| Crystal | Case | Theory | Remark | Result |
|---|---|---|---|---|
| the reaction SiF3I* → SiF3* + I* on Si-terminated TaSi2(10-12) | - | harmonic transition-state theory on rev-vdW-DF2 | this method missed its lab check on barriers; the surface itself rearranges | log10 of the backward rate constant in s⁻¹ (300 °C, per site at unit coverages) -1.0 |
| the reaction CoCp2* + H* → Co(Cp)* + CpH* on Al/Co-terminated CoAl(110) | - | harmonic transition-state theory on RPBE//rev-vdW-DF2 | may include the slab's own magnetism; the path may rise further; a lower path, on which other bonds change too, may exist; only an estimate, as no saddle converged | log10 of the backward rate constant in s⁻¹ (300 °C, per site at unit coverages) -8.2 |
| decomposition of surface-bound MoOI2 to surface-bound MoI2 and oxygen adatom on Mo(111) | - | harmonic transition-state theory on r2SCAN+rVV10//rev-vdW-DF2 | the same calculation in rev-vdW-DF2 missed its lab check on barriers | log10 of the backward rate constant in s⁻¹ (300 °C, per site at unit coverages) 6.7 |
| CH4* dissociation to CH3* + H* on the (110) face of the γ phase of TiAl, Al-terminated | - | harmonic transition-state theory on optB88-vdW//rev-vdW-DF2 | the same calculation in rev-vdW-DF2 missed its lab check on barriers; a lower minimum than the products' lies just after the saddle | log10 of the backward rate constant in s⁻¹ (300 °C, per site at unit coverages) 0.0 |
| H2O* + I* → HI* + OH* on Al-terminated Al3Ta(110) | - | harmonic transition-state theory on r2SCAN+rVV10//rev-vdW-DF2 | the same calculation in rev-vdW-DF2 missed its lab check on barriers | log10 of the backward rate constant in s⁻¹ (300 °C, per site at unit coverages) 11.6 |
| the reaction Rh(CH3CH(CH2)CH3)F5* + H* → RhF5* + CH3CH(CH3)CH3* on Al/Rh-terminated RhAl(110) | - | harmonic transition-state theory on r2SCAN+rVV10//rev-vdW-DF2 | the same calculation in rev-vdW-DF2 missed its lab check on barriers; only an estimate, as no saddle converged; a reactant or product has no intact minimum | log10 of the backward rate constant in s⁻¹ (300 °C, per site at unit coverages) -12.8 |
| the reaction AlH(N(CH3)3)* → AlH* + N(CH3)3* on Al/Ir-terminated IrAl(110) | - | harmonic transition-state theory on RPBE//rev-vdW-DF2 | the saddle has no imaginary mode on a rigid slab | log10 of the backward rate constant in s⁻¹ (300 °C, per site at unit coverages) 8.0 |
| formation of CHC* and C* from CCHC* on the Si/Ti termination of C54-TiSi2(131) (cell axes ordered a < b < c) | - | harmonic transition-state theory on rev-vdW-DF2 | this method missed its lab check on barriers; the surface itself rearranges; the barrier may be too low, as DFT didn't follow the whole path | log10 of the backward rate constant in s⁻¹ (300 °C, per site at unit coverages) 5.3 |
| the reaction MoF5* + SiH3* → MoF4* + SiH3F* on Si-terminated Mo3Si(110) | - | harmonic transition-state theory on optB88-vdW//rev-vdW-DF2 | the same calculation in rev-vdW-DF2 missed its lab check on barriers; a bond is so stretched that an adsorbate may be little more than its pieces | log10 of the backward rate constant in s⁻¹ (300 °C, per site at unit coverages) -1.2 |
| decomposition of surface-bound H2O2 to surface-bound OOH and hydrogen adatom on Rh(111) | - | harmonic transition-state theory on r2SCAN+rVV10//rev-vdW-DF2 | the same calculation in rev-vdW-DF2 missed its lab check on barriers; a bond is so stretched that an adsorbate may be little more than its pieces; only an estimate, as no saddle converged; the slab's lower magnetic state isn't used; further bonds break past the saddle | log10 of the backward rate constant in s⁻¹ (300 °C, per site at unit coverages) 5.8 |
| the reaction SiH2Cl2* → SiH2Cl* + Cl* on Cu(111) | - | harmonic transition-state theory on RPBE//rev-vdW-DF2 | - | log10 of the backward rate constant in s⁻¹ (300 °C, per site at unit coverages) 5.6; log10 of the reaction probability per collision from the gas (300 °C) -12.4 |
| reaction AlH(Me-amd)* → Al(Me-amd)* + H* on Ir(111) | Me-amd: N,N'-dimethylacetamidinate | harmonic transition-state theory on optB88-vdW//rev-vdW-DF2 | the same calculation in rev-vdW-DF2 missed its lab check on barriers | log10 of the backward rate constant in s⁻¹ (300 °C, per site at unit coverages) 12.3 |
| the reaction MoH2Cp2* → MoH2(Cp)* + (Cp)* on Si-terminated tetragonal MoSi2(112) | - | harmonic transition-state theory on r2SCAN+rVV10//rev-vdW-DF2 | the same calculation in rev-vdW-DF2 missed its lab check on barriers; the surface itself rearranges; DFT didn't follow the whole path | log10 of the backward rate constant in s⁻¹ (300 °C, per site at unit coverages) -9.8 |
| the reaction NH3* + O* → NH2* + OH* on Si-terminated NiSi2(111) | - | harmonic transition-state theory on RPBE//rev-vdW-DF2 | no saddle, as the path falls straight to the products | log10 of the backward rate constant in s⁻¹ (300 °C, per site at unit coverages) 3.3 |
| reaction SiClI3* → SiI3* + Cl* on Si-terminated ZrSi2(021) (axes c < a < b) | - | harmonic transition-state theory on RPBE//rev-vdW-DF2 | the path may rise further; only an estimate, as no saddle converged | log10 of the backward rate constant in s⁻¹ (300 °C, per site at unit coverages) 0.7; log10 of the reaction probability per collision from the gas (300 °C) -9.6 |
| SiH3N(CH3)2* → N(CH3)2* + SiH3* step on the Si-terminated IrSi(011) surface, indexed with b < a < c | - | harmonic transition-state theory on rev-vdW-DF2 | this method missed its lab check on barriers; it probably has a faster way to split; only an estimate, as no saddle converged | log10 of the backward rate constant in s⁻¹ (300 °C, per site at unit coverages) 2.9; log10 of the reaction probability per collision from the gas (300 °C) 0.0 |